DFT results

compound & symmetry & case & method & result \\
\hline
NaCu3S3 & P-6m2 & no spin & DFT (r2SCAN) & cell volume per atom 17.1 Å³/atom \\
monoclinic Mn$_{2}$V$_{5}$O$_{8}$ & C2/m, no. 12 & - & r2SCAN+U & net spin moment 0.20 μ_B/atom \\
trigonal (SBr$_{3}$)(SO$_{3}$Cl) & P3, no. 143 & - & r2SCAN+D4 & net spin moment 0.00 μ_B/atom \\
orthorhombic Sr$_{2}$BeCrN$_{4}$ & Cmc2$_{1}$, no. 36 & - & DFT (PBEsol) & mass per unit volume 4.63 g/cm^3 \\
tetragonal Ba$_{2}$CuO$_{4}$ & I4/mmm, no. 139 & - & DFT (r2SCAN) & mass per unit volume 6.44 g/cm^3; E$_{coh}$ 4.69 eV/atom; DOS at E$_{F}$ 0.34 per eV per atom \\
trigonal AgScSe$_{2}$ & P$\bar{3}$m1, no. 164 & - & hybrid DFT (HSE06) & cell volume per atom 21.9 Å³/atom \\
monoclinic NdSBr & P2$_{1}$/c, no. 14 & - & DFT (PBE) & formation energy -2.02 eV/atom \\
Ba₂ScPaO₆ & Fm3̄m, cubic & - & DFT (r2SCAN) & cell volume per atom 15.7 Å³/atom \\